InAsSe [#63] by r2SCAN+rVV10 → net magnetic moment 0.00 μB/atom